Relaxed structures from a DFT study of a neutral In atom on Si's site in clean Si(001)-2×1, with its top layer of P

They can include metastable forms, forms that only their symmetry keeps from distorting, and reference structures, such as a clean host or a free molecule. Many lattices were held, and may come from another functional. Learned potentials proposed many of the starting structures, and made any amorphous part.

A slab (32 H, 1 In, 16 P and 207 Si atoms, net moment 1 μB), relaxed in r2SCAN+rVV10 with the first 64 atoms held:
256
Lattice="15.3748 0 0 0 15.3748 0 0 0 32.5" pbc="T T F"
H 1.133 1.922 6
H 2.711 1.922 6
H 4.977 1.922 6
H 6.554 1.922 6
H 8.82 1.922 6
H 10.398 1.922 6
H 12.664 1.922 6
H 14.242 1.922 6
H 1.133 5.766 6
H 2.711 5.766 6
H 4.977 5.766 6
H 6.554 5.766 6
H 8.82 5.766 6
H 10.398 5.766 6
H 12.664 5.766 6
H 14.242 5.766 6
H 1.133 9.609 6
H 2.711 9.609 6
H 4.977 9.609 6
H 6.554 9.609 6
H 8.82 9.609 6
H 10.398 9.609 6
H 12.664 9.609 6
H 14.242 9.609 6
H 1.133 13.453 6
H 2.711 13.453 6
H 4.977 13.453 6
H 6.554 13.453 6
H 8.82 13.453 6
H 10.398 13.453 6
H 12.664 13.453 6
H 14.242 13.453 6
Si 0 1.922 6.968
Si 3.844 1.922 6.968
Si 7.687 1.922 6.968
Si 11.531 1.922 6.968
Si 0 5.766 6.968
Si 3.844 5.766 6.968
Si 7.687 5.766 6.968
Si 11.531 5.766 6.968
Si 0 9.609 6.968
Si 3.844 9.609 6.968
Si 7.687 9.609 6.968
Si 11.531 9.609 6.968
Si 0 13.453 6.968
Si 3.844 13.453 6.968
Si 7.687 13.453 6.968
Si 11.531 13.453 6.968
Si 0 0 8.327
Si 3.844 0 8.327
Si 7.687 0 8.327
Si 11.531 0 8.327
Si 0 3.844 8.327
Si 3.844 3.844 8.327
Si 7.687 3.844 8.327
Si 11.531 3.844 8.327
Si 0 7.687 8.327
Si 3.844 7.687 8.327
Si 7.687 7.687 8.327
Si 11.531 7.687 8.327
Si 0 11.531 8.327
Si 3.844 11.531 8.327
Si 7.687 11.531 8.327
Si 11.531 11.531 8.327
Si 1.923 0.002 9.679
Si 5.765 0.001 9.69
Si 9.611 -0.001 9.679
Si 13.454 0.001 9.69
Si 1.923 3.846 9.679
Si 5.755 3.831 9.673
Si 9.618 3.832 9.669
Si 13.452 3.846 9.691
Si 1.922 7.69 9.68
Si 5.768 7.687 9.692
Si 9.605 7.685 9.687
Si 13.452 7.688 9.692
Si 1.922 11.534 9.679
Si 5.755 11.547 9.674
Si 9.616 11.538 9.673
Si 13.452 11.531 9.691
Si 1.925 1.924 11.033
Si 9.614 1.918 11.036
Si 5.756 5.739 11.025
Si 9.616 5.743 11.02
Si 1.923 5.767 11.035
Si 1.919 9.613 11.033
Si 5.751 9.635 11.026
Si 9.613 9.621 11.028
Si 1.925 13.455 11.034
Si 9.613 13.454 11.038
Si 5.771 1.92 11.054
Si 13.457 1.923 11.052
Si 13.448 5.767 11.057
Si 13.447 9.609 11.056
Si 5.771 13.456 11.055
Si 13.456 13.454 11.052
Si 7.683 5.634 12.324
Si 7.673 9.754 12.33
Si 0.016 1.924 12.401
Si 3.838 1.923 12.4
Si 7.705 1.896 12.407
Si 11.526 1.924 12.403
Si 0.011 5.768 12.402
Si 3.837 5.763 12.398
Si 11.514 5.771 12.411
Si 0.009 9.612 12.402
Si 3.831 9.62 12.398
Si 11.515 9.607 12.414
Si 0.015 13.456 12.402
Si 3.837 13.458 12.401
Si 7.703 13.482 12.408
Si 11.526 13.455 12.403
Si 0.023 0.003 13.761
Si 3.833 0.004 13.762
Si 7.714 0.002 13.771
Si 11.522 0.002 13.762
Si 0.024 3.846 13.761
Si 3.833 3.845 13.76
Si 7.717 3.803 13.753
Si 11.524 3.845 13.763
Si 0.025 7.691 13.76
Si 3.794 7.692 13.752
In 7.757 7.681 13.774
Si 11.553 7.688 13.784
Si 0.021 11.534 13.761
Si 3.83 11.537 13.761
Si 11.521 11.534 13.763
Si 7.714 11.576 13.762
Si 5.771 0.006 15.088
Si 13.46 0.003 15.086
Si 5.775 3.846 15.077
Si 13.463 3.846 15.086
Si 13.484 7.691 15.09
Si 5.769 11.544 15.083
Si 13.46 11.534 15.087
Si 1.929 0.004 15.157
Si 9.621 0.004 15.162
Si 1.93 3.845 15.155
Si 9.621 3.853 15.158
Si 1.908 7.691 15.158
Si 5.611 7.706 15.182
Si 1.927 11.537 15.156
Si 9.621 11.53 15.161
Si 9.758 7.694 15.288
Si 5.775 1.93 16.43
Si 13.463 1.925 16.43
Si 5.777 5.757 16.441
Si 13.47 5.767 16.433
Si 13.466 9.615 16.434
Si 5.773 13.46 16.433
Si 13.462 13.457 16.43
Si 1.931 1.925 16.531
Si 9.625 1.93 16.532
Si 1.937 5.767 16.529
Si 1.935 9.616 16.53
Si 5.767 9.637 16.454
Si 1.93 13.458 16.532
Si 9.624 13.454 16.533
Si 9.667 5.749 16.574
Si 9.665 9.635 16.577
Si 3.907 1.925 17.84
Si 7.647 1.928 17.836
Si 11.601 1.926 17.844
Si 15.33 1.925 17.84
Si 7.658 5.773 17.837
Si 15.336 5.766 17.842
Si 7.655 9.613 17.84
Si 15.333 9.617 17.842
Si 3.905 13.46 17.842
Si 7.645 13.457 17.837
Si 11.6 13.458 17.844
Si 15.329 13.458 17.84
Si 11.627 5.744 17.876
Si 3.902 5.758 17.855
Si 3.895 9.632 17.863
Si 11.624 9.641 17.879
Si 3.932 0.006 19.2
Si 7.622 0.005 19.195
Si 11.623 0.005 19.201
Si 15.306 0.005 19.2
Si 3.932 3.838 19.209
Si 7.627 3.849 19.195
Si 11.643 3.831 19.226
Si 15.309 3.844 19.202
Si 3.941 7.692 19.197
Si 7.627 7.692 19.199
Si 11.631 7.692 19.203
Si 15.31 7.692 19.196
Si 7.624 11.536 19.198
Si 15.307 11.539 19.202
Si 3.928 11.55 19.216
Si 11.642 11.555 19.228
Si 1.931 0.006 20.397
Si 9.622 0.005 20.395
Si 1.93 3.844 20.404
Si 9.627 3.846 20.396
Si 1.935 7.692 20.396
Si 9.628 7.692 20.395
Si 1.925 11.543 20.407
Si 9.625 11.539 20.398
Si 5.779 0.005 20.709
Si 13.466 0.006 20.719
Si 5.784 3.846 20.712
Si 13.479 3.837 20.735
Si 5.782 7.692 20.712
Si 13.47 7.692 20.719
Si 5.781 11.539 20.715
Si 13.478 11.548 20.735
Si 1.933 1.923 21.686
Si 9.622 1.925 21.681
Si 1.935 5.77 21.679
Si 9.624 5.769 21.678
Si 1.935 9.615 21.679
Si 9.624 9.615 21.678
Si 1.931 13.464 21.688
Si 9.621 13.459 21.682
Si 5.782 1.925 22.131
Si 5.782 5.769 22.13
Si 13.468 5.769 22.14
Si 5.781 9.615 22.131
Si 13.467 9.615 22.14
Si 5.781 13.46 22.133
Si 13.47 1.919 22.151
Si 13.469 13.466 22.151
Si 3.641 1.925 23.243
Si 7.921 1.924 23.246
Si 0.235 5.771 23.249
Si 3.64 5.769 23.242
Si 7.922 5.769 23.243
Si 11.322 5.77 23.248
Si 0.235 9.615 23.249
Si 3.639 9.617 23.242
Si 7.922 9.614 23.243
Si 11.321 9.615 23.248
Si 3.64 13.463 23.245
Si 7.92 13.459 23.247
Si 0.237 1.922 23.26
Si 11.321 1.925 23.251
Si 0.235 13.466 23.261
Si 11.32 13.46 23.251
P 0.801 0.007 24.532
P 3.095 0.007 24.521
P 8.469 0.004 24.522
P 10.765 0.004 24.525
P 3.087 3.848 24.512
P 8.47 3.848 24.517
P 10.766 3.848 24.521
P 0.795 3.85 24.518
P 0.794 7.693 24.514
P 3.085 7.693 24.509
P 8.471 7.692 24.515
P 10.767 7.692 24.52
P 0.794 11.537 24.518
P 3.086 11.538 24.512
P 8.469 11.535 24.518
P 10.766 11.536 24.521

A slab (32 H, 1 In, 16 P and 207 Si atoms, net moment 1 μB), relaxed in r2SCAN+rVV10 with the first 64 atoms held:
256
Lattice="15.3748 0 0 0 15.3748 0 0 0 32.5" pbc="T T F"
H 1.133 1.922 6
H 2.711 1.922 6
H 4.977 1.922 6
H 6.554 1.922 6
H 8.82 1.922 6
H 10.398 1.922 6
H 12.664 1.922 6
H 14.242 1.922 6
H 1.133 5.766 6
H 2.711 5.766 6
H 4.977 5.766 6
H 6.554 5.766 6
H 8.82 5.766 6
H 10.398 5.766 6
H 12.664 5.766 6
H 14.242 5.766 6
H 1.133 9.609 6
H 2.711 9.609 6
H 4.977 9.609 6
H 6.554 9.609 6
H 8.82 9.609 6
H 10.398 9.609 6
H 12.664 9.609 6
H 14.242 9.609 6
H 1.133 13.453 6
H 2.711 13.453 6
H 4.977 13.453 6
H 6.554 13.453 6
H 8.82 13.453 6
H 10.398 13.453 6
H 12.664 13.453 6
H 14.242 13.453 6
Si 0 1.922 6.968
Si 3.844 1.922 6.968
Si 7.687 1.922 6.968
Si 11.531 1.922 6.968
Si 0 5.766 6.968
Si 3.844 5.766 6.968
Si 7.687 5.766 6.968
Si 11.531 5.766 6.968
Si 0 9.609 6.968
Si 3.844 9.609 6.968
Si 7.687 9.609 6.968
Si 11.531 9.609 6.968
Si 0 13.453 6.968
Si 3.844 13.453 6.968
Si 7.687 13.453 6.968
Si 11.531 13.453 6.968
Si 0 0 8.327
Si 3.844 0 8.327
Si 7.687 0 8.327
Si 11.531 0 8.327
Si 0 3.844 8.327
Si 3.844 3.844 8.327
Si 7.687 3.844 8.327
Si 11.531 3.844 8.327
Si 0 7.687 8.327
Si 3.844 7.687 8.327
Si 7.687 7.687 8.327
Si 11.531 7.687 8.327
Si 0 11.531 8.327
Si 3.844 11.531 8.327
Si 7.687 11.531 8.327
Si 11.531 11.531 8.327
Si 1.922 0 9.678
Si 5.765 0 9.688
Si 9.609 0 9.677
Si 13.452 0 9.688
Si 1.922 3.843 9.677
Si 5.766 3.844 9.688
Si 9.609 3.843 9.677
Si 13.453 3.844 9.688
Si 1.922 7.686 9.677
Si 5.766 7.686 9.687
Si 9.609 7.686 9.677
Si 13.453 7.687 9.688
Si 1.922 11.529 9.677
Si 5.766 11.53 9.688
Si 9.609 11.53 9.677
Si 13.452 11.53 9.687
Si 1.923 1.922 11.03
Si 5.766 1.923 11.048
Si 9.608 1.922 11.029
Si 13.452 1.922 11.049
Si 1.923 5.765 11.029
Si 5.766 5.765 11.048
Si 9.608 5.765 11.028
Si 13.452 5.765 11.048
Si 1.923 9.607 11.03
Si 5.766 9.607 11.048
Si 9.609 9.608 11.029
Si 13.453 9.608 11.048
Si 1.924 13.452 11.028
Si 5.766 13.452 11.047
Si 9.608 13.452 11.028
Si 13.45 13.452 11.046
Si 0.011 1.923 12.394
Si 3.834 1.924 12.396
Si 7.698 1.923 12.396
Si 11.518 1.923 12.395
Si 0.011 5.764 12.393
Si 3.833 5.765 12.396
Si 7.698 5.764 12.395
Si 11.518 5.765 12.395
Si 0.012 9.607 12.395
Si 3.834 9.606 12.396
Si 7.699 9.607 12.396
Si 11.518 9.607 12.395
Si 0.01 13.452 12.389
Si 3.835 13.452 12.396
Si 7.698 13.452 12.395
Si 11.517 13.453 12.394
Si 0.017 11.531 13.746
Si 11.509 11.53 13.75
Si 0.019 15.373 13.746
Si 3.83 0.001 13.752
Si 7.705 0 13.752
Si 11.511 0 13.751
Si 0.016 3.845 13.753
Si 3.827 3.845 13.755
Si 7.702 3.844 13.755
Si 11.51 3.845 13.754
Si 0.018 7.684 13.752
Si 3.829 7.685 13.755
Si 7.705 7.685 13.754
Si 11.512 7.686 13.754
Si 3.829 11.528 13.752
Si 7.703 11.529 13.752
Si 5.769 0.002 15.076
Si 9.607 0.002 15.148
Si 13.454 0 15.065
Si 1.921 3.845 15.146
Si 5.765 3.846 15.08
Si 13.45 3.847 15.072
Si 1.923 7.684 15.146
Si 5.768 7.683 15.079
Si 9.609 7.684 15.15
Si 13.453 7.683 15.072
Si 1.922 11.531 15.14
Si 5.766 11.526 15.076
Si 9.605 11.527 15.147
Si 13.451 11.53 15.063
Si 1.923 15.372 15.14
Si 9.606 3.846 15.15
Si 5.766 1.924 16.421
Si 13.45 1.921 16.406
Si 5.767 5.765 16.428
Si 13.447 5.765 16.421
Si 5.768 9.604 16.421
Si 13.452 9.61 16.404
Si 5.768 13.452 16.413
Si 13.458 13.451 16.403
Si 1.918 1.918 16.51
Si 9.603 1.924 16.522
Si 1.922 5.764 16.523
Si 9.605 5.765 16.528
Si 1.919 9.611 16.51
Si 9.605 9.605 16.522
Si 1.931 13.451 16.513
Si 9.608 13.452 16.514
Si 3.889 1.916 17.817
Si 7.63 1.933 17.839
Si 11.586 1.925 17.817
Si 15.316 1.92 17.813
Si 3.897 5.765 17.834
Si 7.634 5.765 17.844
Si 11.58 5.765 17.836
Si 15.317 5.765 17.824
Si 3.89 9.612 17.816
Si 7.632 9.597 17.838
Si 11.588 9.606 17.814
Si 15.317 9.611 17.813
Si 3.905 13.452 17.826
Si 7.632 13.451 17.822
Si 11.59 13.452 17.808
Si 15.327 13.451 17.809
Si 3.926 0.001 19.183
Si 7.607 0 19.178
Si 11.616 -0.001 19.162
Si 3.914 3.83 19.178
Si 11.603 3.837 19.189
Si 15.288 3.837 19.176
Si 7.603 3.851 19.214
Si 3.91 7.7 19.179
Si 7.601 7.679 19.213
Si 11.602 7.694 19.186
Si 15.285 7.693 19.173
Si 3.931 11.527 19.181
Si 7.612 11.528 19.18
Si 11.62 11.531 19.162
Si 15.309 11.533 19.168
Si 15.305 15.37 19.165
Si 1.91 3.836 20.37
Si 9.613 3.85 20.41
Si 1.905 7.694 20.37
Si 9.612 7.68 20.406
Si 1.93 11.531 20.373
Si 9.623 11.526 20.356
Si 1.923 15.372 20.372
Si 9.617 15.372 20.354
Si 5.77 0.005 20.701
Si 5.736 3.842 20.709
Si 13.45 3.843 20.698
Si 5.734 7.688 20.707
Si 13.448 7.688 20.696
Si 5.773 11.522 20.701
Si 13.465 11.537 20.671
Si 13.463 15.366 20.669
Si 1.835 5.765 21.639
Si 9.628 13.45 21.631
Si 1.927 1.918 21.658
Si 9.626 1.903 21.658
Si 9.637 5.766 21.695
Si 1.928 9.612 21.659
Si 9.628 9.622 21.662
Si 1.931 13.452 21.657
Si 5.784 1.921 22.141
Si 13.478 1.902 22.091
Si 5.586 5.766 22.098
Si 13.445 5.766 22.124
Si 5.786 9.607 22.141
Si 13.475 9.627 22.094
Si 5.773 13.451 22.109
Si 13.468 13.452 22.096
Si 0.225 1.911 23.222
Si 3.624 1.918 23.23
Si 11.353 1.851 23.202
Si 0.181 5.765 23.232
Si 3.508 5.768 23.199
Si 11.334 5.778 23.246
Si 0.224 9.623 23.22
Si 3.625 9.607 23.23
Si 11.351 9.667 23.209
Si 0.228 13.45 23.22
Si 7.929 13.447 23.197
Si 11.328 13.449 23.202
Si 3.631 13.453 23.227
Si 7.951 1.836 23.262
Si 7.952 9.689 23.264
In 7.755 5.788 23.464
P 10.83 3.765 24.436
P 0.744 3.835 24.493
P 3.036 3.849 24.486
P 0.744 7.696 24.494
P 3.036 7.681 24.488
P 10.837 7.769 24.472
P 0.77 11.536 24.498
P 3.067 11.532 24.5
P 8.481 11.593 24.495
P 10.783 11.562 24.497
P 8.484 15.306 24.493
P 10.784 15.338 24.494
P 0.774 15.368 24.497
P 3.07 15.372 24.5
P 8.626 3.612 24.586
P 8.62 7.938 24.627
